Calculated properties

Formula & Symmetry & Theory & Result \\
\hline
monoclinic MgHgO$_2$ & C2/c & r2SCAN meta-GGA & energy above hull (E$_{hull}$) 48 meV/atom; E$_{coh}$ 3.61 eV atom⁻¹; density ρ 8.19 g/cm³; spin-orbit-corrected formation energy per atom -1.654 eV atom⁻¹ \\
monoclinic Cu$_2$MgSiSeS$_3$ & Cm & r2SCAN meta-GGA & energy above hull (E$_{hull}$) 15 meV/atom; E$_{coh}$ 3.99 eV atom⁻¹; density ρ 3.80 g/cm³ \\
Ba3W2O9 & R-3m & r2SCAN meta-GGA & energy above hull (E$_{hull}$) 0.0 meV/atom; E$_{coh}$ 6.32 eV atom⁻¹; density ρ 7.71 g/cm³; spin-orbit-corrected formation energy per atom -2.912 eV atom⁻¹ \\
rhombohedral MgIn$_2$Se$_2$S$_2$ & R$\bar{3}$m & r2SCAN+rVV10 & energy above hull (E$_{hull}$) 9 meV/atom; E$_{coh}$ 3.65 eV atom⁻¹; density ρ 4.43 g/cm³ \\